Calculated properties

Crystal  Space group  Functional  Result
TiPdGeSi  Pmn21  r²SCAN  ΔHf -0.4 eV atom⁻¹
CaCd3Se2Te2  P3m1  WC  hole effective mass mh* harmonically averaged over directions 0.393 m₀
Ca4RhAg3  R-3m  r²SCAN  DOS within ~0.2 eV of EF 0.464 states/eV per atom; VRH shear modulus G 21.05 GPa; Hill-averaged Young's modulus 55.00 GPa; elastic stiffness coefficient c11 76.17 GPa; elastic stiffness coefficient c12 35.45 GPa; elastic stiffness coefficient c13 30.63 GPa
Sr2Pd2Ag  P4/mbm  r²SCAN  average volume per atom 25 A^3/atom